Calculated properties

| crystal | space group | system | method | remark | γ_surf [J m-2] | expt. |
|---|---|---|---|---|---|---|
| Cs2RbAsTe3(021) surface | C2/c, No. 15 | - | r2SCAN+rVV10 | - | 0.30 | - |
| Ni2Be3Si | R3m | (10-11) surface, no spin | r²SCAN | - | 1.93 | - |
| MgAlSiP3(13-3) surface | Cc, No. 9 | - | r²SCAN | - | 0.90 | - |
| barium nickelate (BaNiO3) | P6_3cm, No. 185 | (11-20) surface plane, NM calculation | r²SCAN | - | 0.69 | - |
| Nb4Ga2C(111) surface | Fd-3m, No. 227 | - | r²SCAN | - | 2.17 | - |
| MgAl2SiAs4(102) surface | I-4, No. 82 | - | r2SCAN+rVV10 | - | 0.89 | - |
| ZnGaGeN3(103) surface | P2_1, No. 4 | - | r²SCAN | may be polar | 1.84 | - |
| ScOsGe | P-62m | (0001) surface | GGA-PBEsol | - | 2.26 | - |
| tin selenide (SnSe) | R3m, No. 160 | (01-12) surface plane | r²SCAN | - | 0.18 | - |
| HfTe2O6(10-1) surface | C2/m, No. 12 | - | r²SCAN | - | 0.04 | - |
| tantalum carbide (TaC) | P6_3/mmc, No. 194 | (10-12) surface plane | r²SCAN | - | 2.68 | TaC (phase not stated): mean surface energy = 1.29 J/m² (1373 K) |
| Cs2NiTe2(100) surface | Pnnm, No. 58 | NM calculation | r2SCAN+rVV10 | - | 0.22 | - |
| Li3Nd2(BO3)3(100) surface | P2_1/c, No. 14 | - | r2SCAN+rVV10 | - | 1.07 | - |
| Tl3TeO6(11-20) surface | R3, No. 146 | - | r²SCAN | perhaps lowered by a distortion | 0.36 | - |
| potassium fluoride (KF) | P6_3/mmc, No. 194 | (10-10) surface plane | r²SCAN | - | 0.37 | - |
| HgZn2Be7Te10(150) surface | C2, No. 5 | - | r2SCAN+rVV10 | - | 0.48 | - |